Computed values

We ran r2SCAN+rVV10 on a rearranged form of hydroxylated tetragonal SrTiO3(001), SrO-ended, with OH that bridge two Sr and lattice OH, after adsorbing 5.0 HCl per nm² (1.21 nm² cell) (remark: a rebuilt layer, which a real surface needn't reach) and found that its mean Bader charge before the modification, lifted surface O bonded to 1 H of the added atoms is -1.33 e, its Bader charge after modification (mean), lifted surface O bonded to 1 added H is -1.22 e, its avg. O–Sr backbond length, pre-modification (only bonds left intact, raised surface O with 1 added H attached) is 2.532 Å and its average post-modification O–Sr bond distance over the unbroken backbonds of lifted surface O coordinated to 1 added H is 2.570 Å.

We ran rev-vdW-DF2 on the reaction RhCl(PF3)2* → RhCl(PF3)* + PF3* on Rh(111) precovered with 12.7 H per nm² (1.57 nm² cell) (remark: the barrier may be too high, as the path starts above the reactants' lowest state) and found that its Rh–P distance in the transition state, breaking bond is 2.50 Å, its abs(ν_imag) at the TS, rigid slab is 35 cm-1, its transition-state net Bader charge of the adsorbate is -0.26 e and its zero-point vibrational energy correction to the forward reaction barrier is -0.02 eV.

When Ir on W's site in WO3 [P21/c] is calculated with HSE06 (remark: a further charge may be stable), the lowest thermodynamically stable charge state is -3 e.

We ran one-shot HSE06 on r2SCAN+rVV10 orbitals and geometries on a freestanding anatase (I41/amd) TiO₂ (101) slab with 6 cation layers (2×1 supercell, non-passivated, 1 Ba_Ti and 1 V_O in each 39 Å² cell, dopants placed in the outermost cation layer) (remark: not checked against measurements; one-shot gaps come out too wide in this compound; the k-mesh can miss a band edge) and found that its electron affinity of the surface near the dopants is 1.74 eV, its electron affinity of the far surface is 4.24 eV and its calculated band-gap energy (counting any surface states) is 4.12 eV.

We ran rev-vdW-DF2 on the reaction Sc(MeCp)3(g) + 1/2 Si2H6(g) → ScSi(s) + 3 cyclo[C(CH2)CHCHCHCH](g) + 3 H2(g) (remark: this method missed its lab check, putting depositions too far uphill) and found that its electronic contribution to the reaction energy is 5.33 eV, its free energy change of the reaction at 200 °C, 1 bar of each gas is 1.89 eV, its free energy change of the reaction at 300 °C, 1 bar of each gas is 1.29 eV and its free energy change of the reaction at 400 °C, 1 bar of each gas is 0.69 eV.

When a gain peak (mostly the C-H stretch of CH3 bonded to N; the lower in wavenumber of 2 such) in the infrared difference spectrum (after less before, reacting groups only, field normal to the surface, 20 cm-1 line width) of the step SiMe3(NMe2) → SiMe3* + NMe2* on Ru(0001) with a (2×2) O adlayer at quarter-monolayer coverage in hcp hollows (lateral cell size 1.0 nm²) is calculated with r2SCAN+rVV10 (remark: such values missed their lab check in r2SCAN+rVV10; the product may have lower forms), the harmonic vibrational frequency is 2654 cm-1.

We ran r2SCAN+rVV10 on a gain peak (mostly the O-H stretch of OH bonded to Si) in the infrared difference spectrum (after less before, reacting groups only, field normal to the surface, 20 cm-1 line width) of the step O-SiMe3* + SiH2Cl2 → O-SiH2Cl* + SiMe3Cl (earlier: SiMe3(NMe2) binds at O-H and loses NMe2 as HNMe2) on α-cristobalite SiO₂(101) surface with 4.9 single silanol groups per nm² (lateral cell size 1.6 nm²) (remark: such values missed their lab check in r2SCAN+rVV10; the product may have lower forms) and found that its harmonic vibrational frequency is 3834 cm-1.

We ran RPBE on rescaled r2SCAN geometries on an additional C atom in a-Ru₇₀Ta₃₀ (in one cell, at the most stable site, with nearby atoms Ru 1.98, Ru 2.01, Ru 2.12, Ru 2.14, Ta 2.15, Ta 2.31 Å away, without zero-point energy) (remark: not checked against measurements; a learned potential made the glass) and found that its E_sol per atom at the most stable site, diamond reference is -0.26 eV.

When a Si atom (bonded to 3 O at 1.61 to 1.63 Å and 1 Si at 2.46 Å; 1.5 Å from the defect's centre; 3.6 Å into the amorphous SiO2 from the interface at the C face (000-1) of 4H-SiC) at an O vacancy (charge 0; 2.3 Å into the amorphous SiO2 from the interface at the C face (000-1) of 4H-SiC) in a stack of SiO₂ (nitrided) on SiC (4H polytype, polar planes) is calculated with r2SCAN ΔSCF on HSE06 geometries (remark: atoms' shifts narrowly missed their lab check; one small model of the interface; the frozen core made Si's shifts 12% too large in test molecules), the Si 2p binding energy shift with respect to the same atom without the defect is -0.91 eV.

When a complex of interstitial O and a Nb vacancy in niobium disilicide [P6₂22, hexagonal] is calculated with r²SCAN (remark: another form has nearly the same energy), the relaxation volume V_rel calculated with a supercell of 243 lattice sites is 1.0 Å3, the distance from the point-defect atom to the closest silicon atom is 1.73 Å, the O defect to vacant-site-center distance is 1.51 Å and the Bader charge of the O defect atom is -1.66 e.

When amorphous Ta36Si54C10 (melt-quenched) is calculated with PBEsol (remark: some light atoms bonded to each other; a learned potential made the glass), the shortest C–C distance is 1.46 Å, the closest C···Ta contact is 2.06 Å, the closest C···Si contact is 1.84 Å, the shortest Ta–Ta distance is 2.78 Å, the closest Ta···Si contact is 2.47 Å and the shortest Si–Si distance is 2.24 Å.

We ran PBEsol on HSE06 geometries on Mo on the Zr site in baddeleyite (zirconium dioxide) (charge +1, spin 1/2, about C1 symmetry, nucleus: Zr with 7 O at 2.05 to 2.27 Å, 3.43 Å from the atom with the most spin) (remark: hardly checked against measurements for such a metal; the isotropic part is numerically unsure by about 3 MHz; the isotropic part lacks core polarization) and found that its a_iso(⁹¹Zr) is -18.0 MHz.